Crystal	Symmetry	System	Theory	Result	expt.
Al3Zr3C	No. 227	-	linear response in r2SCAN	electron-phonon coupling parameter λel-ph 0.68	-
CaCu2O4	I41/a	-	Meep, on r2SCAN+U with the gap of HSE06	wire-grid polarisation extinction ratio for 365 nm light 19.8 dB; transmittance of the wire-grid polariser at a wavelength of 365 nm 71 %	-
ordered CdSe0.25S0.75	No. 121	temperature: 300, grain: 50	Boltzmann equation in r2SCAN	lattice thermal conductivity (κxx + κyy + κzz)/3 at 300 K (r2SCAN, BTE) 8.63 W m-1 K-1; lowest directional κL at 300 K (r2SCAN, phonon BTE) 8.62 W m-1 K-1; ratio of largest to smallest principal lattice thermal conductivity at 300 K from the phonon Boltzmann equation at the r²SCAN level 1.01; ⟨Γ/ω⟩ (phonon BTE, r2SCAN, 300 K) 1.62 %; r2SCAN BTE coherent share of κ_lat at 300 K 1.33 %; direction-averaged κL (r2SCAN, 300 K, 50 nm grains) 2.6 W m-1 K-1	-
BiSbO3	Pnma	-	r2SCAN+D4	net magnetization 0.0 μB/atom	-
SnBi2AgTlSe2S3	No. 160	-	HSE	calculated energy band gap 0.5 eV	-
Al4Ho5	No. 193	-	the free ion's multiplets	effective magnetic moment of the free f ion at 300 K 10.5 μB	-
CuRhDy2	No. 225	-	phonons alone in r2SCAN, at 300 K	electronic mean free path ℓ at T = 300 K calculated with r²SCAN 6.8 nm	-
C5H8ON2F4	No. 15	(111) surface	r2SCAN+rVV10	E_surf 0.1 J/m^2	-
Ho6PoO12	No. 148	-	r²SCAN	mass per unit volume 8.87 g/cm3; E_compound − E_competing phases -58 meV atom⁻¹	-
WTa9	No. 166	-	r²SCAN	shear modulus 73 GPa; elastic modulus 196 GPa	-
ordered Ba0.5Sr0.5WON2	No. 7	-	r2SCANh	ion-clamped dielectric constant 6.84; lowest zone-center optical phonon frequency 96 cm^-1; wavenumber of the highest vibrational mode at the Brillouin zone center with TO–LO splitting 1056 cm^-1	-
Ga4O2F10	No. 12	-	r2SCAN+rVV10	mass per unit volume 4.50 g/cm3; E_compound − E_competing phases 158 meV atom⁻¹; cohesive energy of the solid 4.19 eV atom⁻¹	-
zinc-blende GaAs	F-43m	-	HISS	HISS-predicted energy gap 1.73 eV; calculated Eg^dir − Eg (HISS) 0.00 eV	band gap = 1.42 eV (cubic, direct)
Ba2TiPoO6	R3	-	HSE	calculated Eg^dir 3.83 eV; mass per unit volume 6.98 g/cm3	-
IrGaSe3	No. 160	-	DD-r2SCANH with spin-orbit coupling	excess of the smallest direct bandgap over the fundamental bandgap at the DD-r2SCANH level 0.42 eV	-
Ag4Lu	No. 87	-	r²SCAN	heat of formation -0.2 eV atom⁻¹	-